Simulation summary

When orthorhombic C<sub>8</sub>H<sub>4</sub>CuN<sub>2</sub>O<sub>4</sub> [Pnma, no. 62] is calculated with r2SCAN+rVV10, the electron effective mass along c is 42 m₀.
We ran r2SCAN+U+rVV10 on NaCa2CrCl8 [P2/m] and found that its m<sub>e</sub>* at 3° from the ab-plane normal is 7.8 m₀.
When C12H12BrIO2 [P-1, #2] is calculated with r2SCAN+rVV10, the electron effective mass m<sub>e</sub>* at 12° to [1−1−1] is 5.4 m₀, the electron effective mass m* along a direction tilted 13° from the reciprocal axis a* is 12 m₀ and the electron effective mass m<sub>e</sub>* at 15° to [01−1] is 30 m₀.
When Na2Ag2PuSe4 [C2/m] is calculated with r²SCAN, the electron effective mass along b is 3.3 m₀.
When KCuP2O6 [C2/c] is calculated with r²SCAN, the m<sub>e</sub>* at 26° from the ab-plane normal is 0.53 m₀, the electron effective mass along b is 0.72 m₀ and the electron effective mass m<sub>e</sub>* at 4° to [10−1] is 0.83 m₀.
When OsOF4 [P21/c] is calculated with r2SCAN+rVV10, the m<sub>e</sub>* (3° from [100]) is 2.7 m₀, the electron effective mass along b is 33 m₀ and the m<sub>e</sub>* at 3° from the ab-plane normal is 47 m₀.
We ran r2SCAN+U on CoIn(BO3)2 [R-3] and found that its electron mass m* in the basal (ab) plane is 6.6 m₀ and its electron effective mass along c is 5.7 m₀.
When trigonal LiVSeS [P-3m1, no. 164] is calculated with r²SCAN, the electron mass m* in the basal (ab) plane is 1.6 m₀.
We ran r²SCAN on orthorhombic barium scandium oxide Ba<sub>2</sub>Sc<sub>2</sub>O<sub>5</sub> [Pnma, no. 62] and found that its electron effective mass along the a axis is 0.68 m₀, its electron effective mass along b is 0.73 m₀ and its electron effective mass along c is 0.84 m₀.
When BaSr3P2Br2 [Cm] is calculated with r2SCAN+rVV10, the electron effective mass along b is 0.45 m₀, the electron effective mass m<sub>e</sub>* at 8° to [10−1] is 0.46 m₀ and the electron effective mass m<sub>e</sub>* at 28° to [101] is 0.50 m₀.
When monoclinic potassium strontium copper hydride KSrCuH<sub>4</sub> [P2<sub>1</sub>/m, no. 11] is calculated with r²SCAN, the electron effective mass along b is 0.61 m₀, the electron effective mass m<sub>e</sub>* at 2° from c is 0.65 m₀ and the electron effective mass m* along a direction tilted 2° from the reciprocal axis a* is 0.88 m₀.
We ran r2SCAN+rVV10 on monoclinic SmErNCl<sub>3</sub> [C2/m, no. 12] and found that its electron effective mass along b is 1.1 m₀, its m<sub>e</sub>* (10° from [100]) is 1.3 m₀ and its m<sub>e</sub>* at 10° from the ab-plane normal is 4.1 m₀.
We ran r2SCAN+rVV10 on rhombohedral yttrium silver bismuth sulfide Y<sub>4</sub>AgBiS<sub>8</sub> [R3m, no. 160] and found that its electron mass m* in the basal (ab) plane is 0.72 m₀ and its electron effective mass along c is 0.88 m₀.
We ran r2SCAN+rVV10 on Y2SnAt2 [R-3m] and found that its electron mass m* in the basal (ab) plane is 0.25 m₀ and its electron effective mass along c is 24 m₀.
We ran r²SCAN on orthorhombic CuPtSbS<sub>3</sub> [P2<sub>1</sub>2<sub>1</sub>2<sub>1</sub>, no. 19] and found that its electron effective mass along c is 0.43 m₀, its electron effective mass along b is 0.62 m₀ and its electron effective mass along the a axis is 1.3 m₀.
When RbKSn2As2 [P3m1] is calculated with r2SCAN+rVV10, the electron mass m* in the basal (ab) plane is 0.11 m₀ and the electron effective mass along c is 0.15 m₀.
We ran r2SCAN+rVV10 on rhombohedral potassium tin trichloride [R3c, no. 161] and found that its electron mass m* in the basal (ab) plane is 1.6 m₀ and its electron effective mass along c is 2.2 m₀.
When Y2O2Se [P63/mmc] is calculated with r²SCAN, the electron mass m* in the basal (ab) plane is 0.59 m₀ and the electron effective mass along c is 0.83 m₀.
We ran r2SCAN+rVV10 on Li4AgBr5 [P3m1] and found that its electron mass m* in the basal (ab) plane is 0.40 m₀.
When Li3Cr4O8 [R-3m] is calculated with r2SCAN+U, the electron mass m* in the basal (ab) plane is 20 m₀ and the electron effective mass along c is 27 m₀.
We ran r2SCAN+rVV10 on monoclinic C<sub>12</sub>H<sub>14</sub>Cl<sub>2</sub> [P2<sub>1</sub>/c, no. 14] and found that its electron effective mass along b is 0.92 m₀, its m<sub>e</sub>* at 4° from the ab-plane normal is 1.4 m₀ and its m<sub>e</sub>* (4° from [100]) is 3.0 m₀.
When HgCd4Se5 [R3m] is calculated with r2SCAN+rVV10, the electron mass m* in the basal (ab) plane is 0.064 m₀ and the electron effective mass along c is 0.078 m₀.
When rhombohedral rubidium samarium bismuth sulfide Rb<sub>4</sub>Sm<sub>3</sub>BiS<sub>8</sub> [R-3m, no. 166] is calculated with r2SCAN+rVV10, the electron mass m* in the basal (ab) plane is 0.63 m₀ and the electron effective mass along c is 0.76 m₀.
When monoclinic C<sub>8</sub>H<sub>5</sub>F [P2<sub>1</sub>, no. 4] is calculated with r2SCAN+rVV10, the electron effective mass m* along a direction tilted 4° from the reciprocal axis a* is 2.9 m₀, the electron effective mass along b is 8.7 m₀ and the electron effective mass m<sub>e</sub>* at 4° from c is 9.7 m₀.
When BaS2O7 [P-1] is calculated with r²SCAN, the electron effective mass m* along a direction tilted 4° from the reciprocal axis b* is 0.54 m₀, the m<sub>e</sub>* at 31° from the ab-plane normal is 0.72 m₀ and the m<sub>e</sub>* (29° from [100]) is 0.80 m₀.
We ran r²SCAN on Ce2TaNbN6 [P21/c] and found that its electron effective mass along b is 0.26 m₀, its m<sub>e</sub>* (4° from [100]) is 0.73 m₀ and its m<sub>e</sub>* at 4° from the ab-plane normal is 1.4 m₀.
When orthorhombic Ba<sub>4</sub>PHS<sub>2</sub> [Imma, no. 74] is calculated with r2SCAN+rVV10, the electron effective mass along b is 0.49 m₀, the electron effective mass along the a axis is 0.51 m₀ and the electron effective mass along c is 0.81 m₀.
We ran r2SCAN+U on trigonal lithium lead uranium chloride LiPbUCl<sub>6</sub> [P-31c, no. 163] and found that its electron mass m* in the basal (ab) plane is 1.7 m₀ and its electron effective mass along c is 1.5 m₀.
When trigonal osmium technetium oxide OsTc<sub>2</sub>O<sub>8</sub> [P-3m1, no. 164] is calculated with r2SCAN+rVV10, the electron mass m* in the basal (ab) plane is 0.63 m₀ and the electron effective mass along c is 4.1 m₀.
When monoclinic barium calcium copper fluoride BaCaCuF<sub>7</sub> [P2<sub>1</sub>/c, no. 14] is calculated with r²SCAN, the electron effective mass along the a axis is 12 m₀.
We ran r2SCAN+rVV10 on C18H12N2O4Zn [P-1] and found that its m<sub>e</sub>* (13° from [100]) is 6.1 m₀ and its electron effective mass m<sub>e</sub>* at 2° from c is 30 m₀.
We ran r2SCAN+rVV10 on monoclinic K<sub>2</sub>C<sub>6</sub>O<sub>4</sub>Br<sub>2</sub>·2H<sub>2</sub>O [P2<sub>1</sub>/c, no. 14] and found that its electron effective mass along the a axis is 9.7 m₀.